{"compound": "rhombohedral Al3 Mg2 Rh1", "space_group": "R-3m, rhombohedral", "system": "point defect Ru_Rh, 1 in 4", "method": "MS-PBEl", "density of states within about 0.4 eV of the Fermi level [states/eV per atom]": 0.349}